Computed values

According to DFT-PBE, Ti₃Ir₃GeSi₂ (space group P-6) ((0001) plane strained biaxially by -2%) has a DOS within ~0.2 eV of EF of 0.619 states/eV per atom.
According to DFT (LDA), Ti₂WN₃ (space group Immm) has a DOS within ~0.2 eV of EF of 0.443 states/eV per atom.
At the DFT (LDA) level, AlTiO₃ (space group Pm-3m) (external pressure of 4 GPa) shows a DOS within ~0.2 eV of EF of 0.244 states/eV per atom.
According to DFT-PBE, Ni₃Sn₂Sb₂ (space group C2/m) ((001) plane strained biaxially by +1%) has a DOS within ~0.2 eV of EF of 0.457 states/eV per atom, an E(ε) − E(0) of 1.774 meV per atom and an average in-plane stress (σxx + σyy)/2 (tensile > 0) of 1.458 GPa.
At the DFT-PBEsol level, CaMn2Sb2 (space group P-3m1) (-2.4% biaxial strain in the (0001) plane, other dimensions held) (remark: doubtful) shows a DOS within ~0.2 eV of EF of 0.386 states/eV per atom.
According to WC, simple cubic Si has a DOS within ~0.2 eV of EF of 0.424 states/eV per atom and a mean Fermi speed of 13.16 10⁵ m/s.
According to LAK, Hf3ScN4 (space group Pm-3m) has a DOS within ~0.2 eV of EF of 0.245 states/eV per atom.
At the DFT-r2SCAN level, B2 CoGa (space group Pm-3m) ([110] axis strained uniaxially by -3.6%) shows a DOS within ~0.2 eV of EF of 0.514 states/eV per atom, a mean Fermi speed of 3.120 10⁵ m/s, an E(ε) − E(0) of 9.970 meV per atom and a uniaxial stress (+ tensile, − compressive) of -6.732 GPa.
At the LAK level, ordered Zr₀.₅Ti₀.₅S₂ (space group R-3m) shows a DOS within ~0.2 eV of EF of 0.311 states/eV per atom.
According to WC, ordered TiSi₀.₇₅Ge₀.₂₅ (space group P2/m) ((100) plane strained biaxially by -1%) has a DOS within ~0.2 eV of EF of 0.555 states/eV per atom.
According to DFT-PBE, TiCoNiSi₆ (space group I4mm) ([100] axis strained uniaxially by +1.5%) (remark: doubtful: the k-mesh, or the interpolation on it, may be too coarse) has a DOS within ~0.2 eV of EF of 0.358 states/eV per atom.
At the DFT-PBEsol level, HgPbSTe (space group R3m) shows a DOS within ~0.2 eV of EF of 0.247 states/eV per atom and a mean Fermi speed of 4.973 10⁵ m/s.
At the DFT-PBEsol level, Ti₃MoCN (space group Imm2) shows a DOS within ~0.2 eV of EF of 0.481 states/eV per atom.
At the DFT-PBEsol level, Y2Pd2Pb (space group P4/mbm) (-0.5% uniaxial strain along [001]) (remark: doubtful) shows a DOS within ~0.2 eV of EF of 0.562 states/eV per atom and an E(ε) − E(0) of 0.141 meV per atom.
At the DFT-PBE level, PtNiAuZn (space group F-43m) (remark: doubtful) shows a DOS within ~0.2 eV of EF of 0.598 states/eV per atom.
At the DFT-r2SCAN level, Ag₆GaSb (space group Pmm2) ([100] axis strained uniaxially by -2.25%) shows a DOS within ~0.2 eV of EF of 0.279 states/eV per atom, an E(ε) − E(0) of 2.139 meV per atom and a uniaxial stress (+ tensile, − compressive) of -1.563 GPa.
According to PW91, La2NP (space group R-3m) (+1% biaxial strain in the (0001) plane, other dimensions held) (remark: doubtful) has a DOS within ~0.2 eV of EF of 0.107 states/eV per atom.
According to DFT-PBEsol, Pt₂InP (space group Pmn2₁) ([001] axis strained uniaxially by -1%) has a DOS within ~0.2 eV of EF of 0.320 states/eV per atom, an E(ε) − E(0) of 0.731 meV per atom and a uniaxial stress (+ tensile, − compressive) of -1.401 GPa.
According to BLYP, Fe₃CoMn₂ (space group P3m1) has a DOS within ~0.2 eV of EF of 1.305 states/eV per atom.
According to RPBE, AgCu₅Pb₂ (space group Amm2) (with the lattice vectors of AgCu₅Sn₂) has a DOS within ~0.2 eV of EF of 0.281 states/eV per atom.
According to r²SCAN+D3(BJ), NdAuPb (space group P6₃mc) has a DOS within ~0.2 eV of EF of 1.615 states/eV per atom, a spin polarisation near the Fermi level of 79.49 % and a highest spin magnetic moment among all atomic sites of 3.039 μ_B.
At the PW91 level, VCr₃B₃C (space group Amm2) ((001) plane strained biaxially by +1.6%) shows a DOS within ~0.2 eV of EF of 0.685 states/eV per atom.
At the DFT-PBE level, NbTi₃C₄ (space group R-3m) ((0001) plane strained biaxially by -1%) shows a DOS within ~0.2 eV of EF of 0.247 states/eV per atom.
According to DFT-r2SCAN, ordered HgSe₀.₂Te₀.₈ (space group I4/mmm) has a DOS within ~0.2 eV of EF of 0.551 states/eV per atom.
At the DFT-PBEsol level, HgSiN₂ (space group R3m) (remark: doubtful) shows a DOS within ~0.2 eV of EF of 0.075 states/eV per atom.
At the DFT (LDA) level, IrCo₅ (space group C2/m) ([100] axis strained uniaxially by +1.5%) shows a DOS within ~0.2 eV of EF of 1.473 states/eV per atom, a spin polarisation near the Fermi level of -25.79 % and a highest spin magnetic moment among all atomic sites of 1.711 μ_B.
According to revPBE, Pt₃Pd (space group Cmmm) has a DOS within ~0.2 eV of EF of 1.801 states/eV per atom.
According to PW91, Mn₆IrFeN₂ (space group Fm-3m) ((001) plane strained biaxially by -1.2%) has a DOS within ~0.2 eV of EF of 1.197 states/eV per atom, a spin polarisation near the Fermi level of 11.42 % and a highest spin magnetic moment among all atomic sites of 2.886 μ_B.
At the rVV10 level, Ge2In2Te5 (space group P-3m1) (remark: doubtful) shows a DOS within ~0.2 eV of EF of 0.205 states/eV per atom.
According to DFT-PBEsol, Ti₂VMoN₂ (space group Imm2) (+2% [010] uniaxial strain, lateral dimensions fixed) has a DOS within ~0.2 eV of EF of 0.721 states/eV per atom, an E(ε) − E(0) of 6.311 meV per atom and a uniaxial stress (+ tensile, − compressive) of 8.718 GPa.
At the DFT (LDA) level, Mg₆GaSn (space group P4/mmm) shows a DOS within ~0.2 eV of EF of 0.384 states/eV per atom.
At the DFT-PBE level, B27 TiSi (-3.6% [010] uniaxial strain, lateral dimensions fixed) shows a DOS within ~0.2 eV of EF of 0.337 states/eV per atom, an E(ε) − E(0) of 17.88 meV per atom and a uniaxial stress (+ tensile, − compressive) of -10.50 GPa.